Calculated properties

[ωB97M-V/SMD//B3LYP-D4] Ga(OH)2(H2O)-OSi(OH)3 + HF2⁻ reaction in water (Ga–O bond breaking, Ga silicate cluster model), with 3 extra explicit water molecules and 1 M etchant, route where the new group first attaches to the metal (remark: this method missed its lab check; the metal has fewer neighbors than in many solids, so may react far more easily than its film; the metal may hold too few waters; ωB97M-V's barriers on metals are below measured ones; forms with a further bridge, which can be much lower, were left out): log10 of the reaction rate per bond in 1/s from the Eyring equation at 25 °C with 1 M etchant = 6.8
[r²SCAN] 4H-SiC [P6_3mc], complex formed by fluorine in an interstitial position and a germanium atom occupying a silicon lattice site, 4H polytype, charge -1, on the Si site with 4 C at 1.88 to 1.89 Å, atom: Ge with 4 C at 1.96 to 1.98 Å, part of the defect: ground-state q_Bader(Ge) = 1.49 e
[HSE06 on r2SCAN geometries] 3C-SiC (space group F-43m) with 1.56% of the Si atoms replaced by S (7.6×10²⁰ cm⁻³), regular array of uncharged dopant atoms, r2SCAN-optimized cell of the undoped host, site point group -43m, spin-orbit effects omitted (remark: not checked against measurements; another form is close in energy, and other methods may prefer it): number of conduction-band electrons per donor = 2
[RPBE] SiO2 on Si0.5Ge0.5(001) pseudomorphic to Si, Si dangling bond (backed by two Si and one Ge, a centre of the Pb family) near the interface, 0.9 Å into the Si0.5Ge0.5 from interface 1, total charge 0, reaction: Si• + HCl → Si-Cl + H (remark: one path at one site in one model; the released atom ends up bonded, not free; the products have a lower arrangement; not checked against measurements): total-energy change from initial to final state = -0.30 eV
[PBEsol on r2SCAN+rVV10 geometries] slab model of the orthorhombic Pca21 HfO2 (111) surface (free-standing, 5 cation layers), substitutions of 2 N for 3 O on both sides, 1 per 45 Å² cell on each, polar c-axis (remark: not checked against measurements): vacuum-level shift on going from the negatively to the positively polarised face = -1.35 eV
[HSE06 on r2SCAN geometries] interstitial Cr impurity in hydrogenated silicon nitride dielectric (amorphous SiN:H, [H] = 20 at.%), charge q = +1, EF − E_VBM = Eg/2, mean of the per-cell minimum-energy sites (remark: not checked against measurements; the glass is a bond-switching model; the guest binds to a flaw of the glass in some cells): solution energy relative to a free Cr atom = -1.75 eV
[optB88-vdW//rev-vdW-DF2] SiH3N(CH3)2(ads) → SiH2N(CH3)2(ads) + H(ads) on C54 TiSi2(111) (Si termination, C6H6 precoverage 1.7 nm⁻²), periodic surface cell of 1.82 square nanometres (remark: the same calculation in rev-vdW-DF2 missed its lab check on clean surfaces' barriers): activation barrier relative to the adsorbed reactant = 0.04 eV
[r2SCAN+rVV10] Ge(100)-(2×1) slab with one H per dimer atom, after 1.6 HCl molecules per nm² are adsorbed, removal of one surface atom as GeH2(g), in-plane supercell area: 1.28 nm2 (remark: not checked against measurements; a rebuilt layer, which a real surface needn't reach; an upper bound): removal energy at the easiest site found, with any ligands taken from the surface = 3.99 eV
[r²SCAN] V_O near the Al2O3/InP(001) interface (In-terminated InP), 0.1 Å into the amorphous Al2O3 from interface 1, the upper cation-terminated (001) face of InP against Al2O3, at a site bonded to 1 Al + 2 In (remark: one site in one model; includes a wider rearrangement of the stack; not converged with the cell's size; a lower structure may be missing; the same calculation in HSE06 missed its lab check): Fermi level position above the InP VBM where the stable charge state changes between +2 and 0 = 0.11 eV
[r²SCAN] a-In–Ga–Zn–O with cation ratio In:Ga:Zn = 2:3:1, In atom (bonded to 6 O; 3.33 Å from the defect) at interstitial H (charge -1; as H on metal; nearest metals Ga at 1.6 Å, In at 1.9 Å, Ga at 2.9 Å, In at 3.3 Å and Ga at 3.4 Å) (remark: such values missed their lab check, which had only other elements; a learned potential made the glass; usually not the lowest form at this charge; includes a lasting rearrangement of the glass): ¹¹⁵In quadrupolar coupling constant C_Q = 87 MHz, quadrupole asymmetry parameter η = 0.86
[r2SCAN ΔSCF on r2SCAN+rVV10 geometries] silanol-terminated SiO2 (α-cristobalite, (101) face) with 4.9 single ≡Si–OH sites per nm², O atom (in C3H9O4Si; bonded to 2 O) of the adsorbed product of the step O-SiMe2(OMe)* + O3 → O-SiMe(OMe)(OOOMe)* (earlier: SiMe2(OMe)2 binds at O-H and loses OMe as MeOH), adsorption density 0.61 nm⁻² (remark: its lab check passed, but had no case like this; the product may have lower forms; less sure, as electrons probably drifted into a level that the hole pulls down): O 1s core-level binding energy (CLBE, from the surface's pre-adsorption vacuum level, aligned to one measured peak) = 540.89 eV, EB(O 1s) − EB(substrate O 1s) = 2.92 eV, O 1s core-level shift from the substrate line (final-state part only) = -0.47 eV
[LC-ωPBE-D3(BJ)/SMD//B3LYP-D4] cleavage of the Si–O bond by H3PO4 in water for the Si(OH)F2-OSiH3 cluster model of SiO2, 1 further explicit water, etchant at 1 mol/L, associative path (remark: this method missed its lab check): largest free energy barrier at 25 °C measured from the reactants or any preceding minimum = 54.4 kJ mol⁻¹, log10 of the reaction rate per bond in 1/s from the Eyring equation at 25 °C with 1 M etchant = 3.3
[HSE06] 2H-WSe2 [P63/mmc], vacancy of Se next to interstitial H, 2H polytype, at the measured lattice, charge 0, Cs symmetry, local vibrational mode: the 3rd highest of 3, a bend or wag of H across its bonds to W and W: harmonic frequency = 512 cm^-1
[binary-encounter-Bethe (BEB) theory on G0W0 levels//ωB97X-D3(BJ)] gaseous Pt(OH)2, name: dihydroxoplatinum (remark: not checked against measurements; a ground state's spin is unsure): maximum total electron-impact ionization cross section = 10.8 Å², electron kinetic energy at the ionisation cross-section peak (E_peak) = 83 eV
[ωB97M-V/C-PCM//B3LYP-D4] the aqueous cleavage of the Zr-O bond of ZrF3-OSi(OH)3 (a cluster model of a silicate of Zr) by OH⁻, 3 further explicit waters, etchant at 1 mol/L, hydrolysis (remark: this method missed its lab check; the metal has fewer neighbors than in many solids, so may react far more easily than its film; the metal may hold too few waters; ωB97M-V's barriers on metals are below measured ones; forms with a further bridge, which can be much lower, were left out): largest free energy barrier at 25 °C measured from the reactants or any preceding minimum = 63.1 kJ mol⁻¹, log10 of the reaction rate per bond in 1/s from the Eyring equation at 25 °C with 1 M etchant = 1.7
[HSE06] Ge vacancy near the interface in a HfO2/SiO2/Si0.75Ge0.25(001) stack, Si0.75Ge0.25 strained to Si, distance 1.7 Å into Si0.75Ge0.25 from interface 4, (001) lower face of Si0.75Ge0.25 meeting SiO2, site coordinated by 4 Si (remark: one site in one model; the defect moves or rebonds away from this site): net spin magnetic moment in charge state -1 = 1 μB, shortest Si-Si distance across the vacancy in charge state -1 = 2.42 Å, highest Hirshfeld atomic spin density, on Si, q = -1 = 0.33 μB
[PBEsol] β-Si3N4(0001) with 6.0 NH2/nm² and 6.0 NH/nm², band of the bend of NH bonded to two Si (2 modes per cell) at the reacting site before the step Ru(chd)(CO)3 → Ru(chd)(CO)2* + CO (chd = 1,3-cyclohexadiene), slab model with a cell area of 1.5 nm² (remark: not checked against measurements): IR intensity per cell with the field normal to the surface = 20 km/mol
[r2SCAN molecular dynamics] Si0.5Ge0.5(100)-(2×1) with one H on each dimer atom, then O added at 6.5 per nm², recoil ejection of SiO from the surface, kick along the outward normal to the group SiO as a whole with ligands that it shared with its neighbours, which has 2 Si-Si, 1 Si-Ge and 1 O-Si bonds to the surface and whose Si lies 3.56 Å below the highest atom, 1.22 nm² cell at 0 K, one trajectory after a recoil of 11.18 eV: maximum restoring force on SiO = 6.12 eV/Å, Δz(SiO) at peak force = 0.87 Å, polar angle of the SiO flight direction upon escape from the surface = 8 deg, translational kinetic energy of SiO parallel to the surface at the moment of escape = 0.02 eV, rotation-vibration kinetic energy of the SiO fragment as it breaks free of the surface = 0.07 eV, kinetic energy of the substrate when the SiO group clears the surface = 2.04 eV
[rev-vdW-DF2] CH on Si-terminated NbSi2(10-12) with 3.9 Cl atoms per nm² preadsorbed, periodic surface cell of 1.53 square nanometres (remark: this method missed its lab check on clean surfaces): formation energy with CH4(g) and H2(g) as reference states = 0.56 eV, change in adsorption energy relative to the clean surface (positive = weaker binding) = -0.18 eV
[ωB97M-V/SMD//B3LYP-D4 with no outer waters] the aqueous conversion of [CeF3(OH)(H2O)3] (pentagonal bipyramidal, singlet) to [CeF3(OH)(H2O)2] (octahedral, singlet), balanced by liquid water (remark: not checked against measurements): standard-state Gibbs free energy change (25 °C) = -3.8 kJ mol⁻¹
[rev-vdW-DF2 on r2SCAN+rVV10 geometries] hybrid organosilica glass (SiCOH) with CH2 substituted for one in four bridging oxygens (simulation cell Si32C16O48H32), reaction Si-C + CH3OH → Si-OCH3 + H-C of one molecule with one Si-C bond, a single 1.86 Å bond, picked for its low TS energy, between the attacked Si (bound to 3 O, 1 C) and the leaving C (bound to 2 H, 2 Si, angles to the bond 110°, 110°, 112°) (remark: the same calculation in r2SCAN+rVV10 missed its lab check on reaction energies; the glass is a bond-switching model): energy of reaction from the separated gas molecule and glass, negative when energetically favored = -0.71 eV
[r2SCAN+rVV10] NiSi(010) (clean surface, Pnma indexing, b = shortest axis), Ta atom (bonded to 5 F, and to Ni of the surface) of intact adsorbed TaF5, adsorption density 0.89 nm⁻² (remark: the thin slab distorts; the surface is metastable, as it has a lower form; partly dissociated, with a bond stretched by over 18%; at best metastable, as a reacted form is lower): smallest bonded Ta–F distance = 1.84 Å, maximum bond distance r_max(Ta–F) = 2.25 Å, bond length between adsorbate Ta and surface Ni = 2.53 Å, z − z(top heavy atom of the adsorbate-free surface) = 2.3 Å
[r2SCAN on HSE06 geometries] GaN, complex formed by a vacant gallium site and a manganese atom occupying a gallium lattice site, charge +2, spin 5/2, about Cs symmetry, nucleus: Ga with 4 N at 1.93 to 1.95 Å, 5.17 Å from the atom with the most spin (remark: a state with opposed spins is lower; the ground state is unsure; the isotropic part lacks core polarization; in a test radical the isotropic part was over 25% off the all-electron value): Fermi contact term for ⁶⁹Ga = -21.3 MHz, anisotropic part (A∥ − a_iso)/2 of the ⁶⁹Ga hyperfine interaction = 0.29 MHz
[TASK on r2SCAN geometries] P63mc phase of ZnO incorporating 1.2×10²¹ P atoms per cm³ in place of 2.78% of its Zn atoms, periodic array of neutral dopants, undoped r2SCAN lattice, site symmetry m, no SOC (remark: the same calculation in HSE06 missed its lab check; another form is close in energy, and other methods may prefer it): theoretical change in Eg with doping (host-like valence edge to host-like conduction edge) = 0.154 eV
[harmonic transition-state theory on r2SCAN+rVV10//rev-vdW-DF2] reaction AlH3(N(CH3)3)* → AlH3* + N(CH3)3* on Al-terminated γ-TiAl(110) precovered with 3.7 CH3CH(CH3)O per nm², periodic surface cell of 1.37 square nanometres (remark: the same calculation in rev-vdW-DF2 missed its lab check on clean surfaces' barriers; the layer rearranges into a higher form than its reference, and a lower one may exist; the search may have missed a lower arrangement of the layer; the barrier may be far too high, as the top wasn't joined to the reactant; no saddle, as the path falls straight to the products; the slab's lower magnetic state isn't used; may be too fast, as any rise to the separated fragments isn't counted): log10 of the reactive sticking coefficient at 300 °C, neglecting site blocking by the layer = -5.2
[r2SCAN+rVV10] Cl/Ir(100) with 6.8 Cl atoms nm⁻² adsorbed on the originally clean surface, in-plane supercell area: 1.18 nm2 (remark: this method missed its lab check on level shifts): work function = 5.48 eV, work function change upon surface modification = -0.26 eV
[B2GP-PLYP-D3(BJ)//ωB97X-D3(BJ)] gas-phase dissociative ionization e⁻ + Ga(OH)(Me-amd)2 → Ga(OH)(Me-amd)⁺ + Me-amd + 2 e⁻, Me-amd: N,N'-dimethylacetamidinato (remark: not checked against measurements): 0 K thermochemical threshold energy = 9.59 eV
[r²SCAN] an O vacancy in a stack of amorphous Al2O3 between TiN(001) electrodes, 3.8 Å from the electrode's outer plane at interface 1, in the amorphous Al2O3, at a site bonded to 3 Al, 8.6×10¹³ per cm² (remark: one site in one model; includes a wider rearrangement of the stack; not checked against measurements): energy change for transferring the O from this site into the electrode in place of an inner N, which shifts towards or into the interface (negative when favourable) = 5.61 eV
[LAK ΔSCF on r2SCAN geometries] amorphous indium gallium oxide with an atomic In:Ga ratio of 3:1, O atom (neighbours In at 2.10 Å (which has 4 O), In at 2.17 Å (4 O), In at 2.18 Å (6 O), In at 2.25 Å (7 O); 2.7 Å from the defect) at an O vacancy (charge 0; the missing O was bonded to 4 In; nearest metals In at 1.7 Å, In at 2.2 Å, In at 2.4 Å, In at 2.8 Å and In at 3.3 Å) (remark: not checked against measurements; a learned potential made the glass; it may ionize in a larger cell): EB(O 1s) − ⟨EB(O 1s, defect-free film)⟩ = 0.15 eV
[LC-ωPBE-D3(BJ)/SMD//B3LYP-D4] Si-Si bond cleavage in Si(SiH3)F2-SiH3 (a cluster model of silicon) by F⁻ in aqueous solution, 1 further explicit water, etchant at 1 mol/L, associative path (remark: this method missed its lab check; no saddle was found, so a constrained structure stands in for it; in ωB97M-V/SMD it lies below a neighboring minimum, so is no barrier from that side; with so few waters the separated reactants lie too high, so the etchant seems too reactive): G_rel of the 1st TS (forming Si–F bond, 25 °C, zero at separated reactants) = 29.5 kJ mol⁻¹, free energy of the second transition state (Si–Si bond breaking) with respect to the isolated reactants at 25 °C = 27.1 kJ mol⁻¹
[r²SCAN] GaP [F-43m], in shear on (111) along [1-10], other stresses relaxed (remark: not checked against measurements): critical engineering shear strain at the stress peak = 31.5 %
[r²SCAN] HfB2 [P6/mmm], hydrogen in an interstitial position, energetically preferred site, H with 1 neighboring B: partial charge on hydrogen from Bader analysis = -0.56 e, H Bader volume = 3.4 Å3